1. AlIn2NAs2 (P3m1): PBEsol (remark: without LO-TO splitting) highest-frequency Γ mode without LO–TO splitting 498 1/cm
2. FeCoZn (I4mm): PET-OMat-S (machine-learned potential) (remark: without LO-TO splitting) highest-frequency Γ mode without LO–TO splitting 263 1/cm
3. NaTaOCl4 (C2/m): optB88-vdW (remark: without LO-TO splitting) highest-frequency Γ mode without LO–TO splitting 490 1/cm
4. NiCo5Mn6 (Immm): PBEsol (remark: without LO-TO splitting) highest-frequency Γ mode without LO–TO splitting 307 1/cm
5. CaMg2PBi (P3m1): PET-OMAD-S+D3(BJ) (machine-learned potential) (remark: without LO-TO splitting) highest-frequency Γ mode without LO–TO splitting 302 1/cm
6. Pb4SnS2Se3 (R-3m): PBEsol (remark: without LO-TO splitting) highest-frequency Γ mode without LO–TO splitting 221 1/cm
7. Pt2Sc3 (P-3m1): PBEsol (remark: without LO-TO splitting) highest-frequency Γ mode without LO–TO splitting 251 1/cm
8. AuRuLa4 (C2/c): PBEsol (remark: without LO-TO splitting) highest-frequency Γ mode without LO–TO splitting 147 1/cm
9. VZnO3 (Cmcm): PBEsol (remark: without LO-TO splitting) highest-frequency Γ mode without LO–TO splitting 969 1/cm
10. CoRuZrSc (P4mm): PBEsol (remark: without LO-TO splitting) highest-frequency Γ mode without LO–TO splitting 306 1/cm
11. Bi3SbSe6 (P2_1/m): MACE-MPA-0 (machine-learned potential) (remark: without LO-TO splitting) highest-frequency Γ mode without LO–TO splitting 201 1/cm
12. Sn2Ir3Ti2 (R3m): PBEsol (remark: without LO-TO splitting) highest-frequency Γ mode without LO–TO splitting 252 1/cm
13. Ba4GeBr4 (C2/m): PET-MAD-S 1.6 (machine-learned potential) (remark: without LO-TO splitting) highest-frequency Γ mode without LO–TO splitting 146 1/cm
14. GaB2P3 (Imm2): PBEsol (remark: without LO-TO splitting) highest-frequency Γ mode without LO–TO splitting 741 1/cm
15. PdPtTe4 (C2/m): PBEsol (remark: without LO-TO splitting) highest-frequency Γ mode without LO–TO splitting 185 1/cm
16. Na2CsH2F (Immm): PBEsol (remark: without LO-TO splitting) highest-frequency Γ mode without LO–TO splitting 876 1/cm
17. In2Au3Sb (Cmcm): PET-OMat-S (machine-learned potential) (remark: without LO-TO splitting) highest-frequency Γ mode without LO–TO splitting 161 1/cm
18. SrPdF6 (R-3m): SevenNet-l3i5 (machine-learned potential) (remark: without LO-TO splitting) highest-frequency Γ mode without LO–TO splitting 581 1/cm
19. AgAuPdY (I-4m2): PBEsol (remark: without LO-TO splitting) highest-frequency Γ mode without LO–TO splitting 187 1/cm
20. Hf4MgN5 (I4/m): PBEsol (remark: without LO-TO splitting) highest-frequency Γ mode without LO–TO splitting 565 1/cm
21. HgCaI2 (R-3m): PET-OMat-S (machine-learned potential) (remark: without LO-TO splitting) highest-frequency Γ mode without LO–TO splitting 204 1/cm
22. Ga3In2N3As2 (Cm): PET-OMAD-S (machine-learned potential) (remark: without LO-TO splitting) highest-frequency Γ mode without LO–TO splitting 578 1/cm
23. Fe3Mn2 (C2/m): PET-OMat-S (machine-learned potential) (remark: without LO-TO splitting) highest-frequency Γ mode without LO–TO splitting 300 1/cm
24. Ir2MoTi3 (Cmmm): PET-MAD-S 1.6 (machine-learned potential) (remark: without LO-TO splitting) highest-frequency Γ mode without LO–TO splitting 288 1/cm
25. Rh3Mn2Ge (P-3m1): MACE-MPA-0 (machine-learned potential) (remark: without LO-TO splitting) highest-frequency Γ mode without LO–TO splitting 241 1/cm
26. PbIn2HgCl4 (C2/m): PBEsol (remark: doubtful: it relaxed to a cell whose proportions differ from the given one's by over 8%; without LO-TO splitting) highest-frequency Γ mode without LO–TO splitting 198 1/cm
27. PbNiTh (F-43m): PBEsol (remark: without LO-TO splitting) highest-frequency Γ mode without LO–TO splitting 146 1/cm
28. Al3ZnNi4 (P4/mmm): PBEsol (remark: without LO-TO splitting) highest-frequency Γ mode without LO–TO splitting 358 1/cm
29. Mo2TaTi2 (R-3m): PBEsol (remark: without LO-TO splitting) highest-frequency Γ mode without LO–TO splitting 255 1/cm
30. Cd2PbSe3 (C2/c): PBEsol (remark: without LO-TO splitting) highest-frequency Γ mode without LO–TO splitting 163 1/cm
31. Nb5Mo4Co (P4/mmm): PET-OMat-S (machine-learned potential) (remark: without LO-TO splitting) highest-frequency Γ mode without LO–TO splitting 249 1/cm
32. Mo5W4Ta (P4/mmm): PBEsol (remark: without LO-TO splitting) highest-frequency Γ mode without LO–TO splitting 265 1/cm